Computed values

optB88-vdW run on Pt2AuZn3 (P4/mmm) finished: volume = 15.0 A^3/atom
PET-OMAD-S (machine-learned potential) run on ordered GaAs₀.₂Sb₀.₈ (R3m, No. 160) (remark: without LO-TO splitting) finished: highest-frequency Γ mode without LO–TO splitting = 243 1/cm